Compound	Space group	observed	Functional	Remark	Calculated band gap [eV]
monoclinic LiFeBO₃	C2/c	-	r2SCAN+U	-	3.2
bayerite Al(OH)₃	P2₁/c	-	HSE	-	7.6
rhombohedral CaHfO₃	R3c	-	r2SCAN0	-	7.6
monoclinic Cs₂BeO₂	P2₁/c	-	HSE	-	4.1
CuGa2AsSe2	I-4m2	-	HSE	-	0.9
zinc-blende CdS	F-43m	band gap = 2.48 eV (cubic)	GW (G0W0@r2SCAN)	-	2.3
orthorhombic KAg₃F₆	Cmmm	-	HSE	-	0.0
triclinic CaAsP₂	P1̄	-	HSE	-	0.4
MnFe7	Im-3m	-	r²SCAN	-	0.0
monoclinic V₃O₇(OH)	P2₁/m	-	HSE	-	3.4
trigonal ordered MgTe₀.₈Se₀.₂	P3m1	-	HSE	-	2.7
orthorhombic DyNiGa	Pnma	-	r²SCAN	4f levels left out	0.0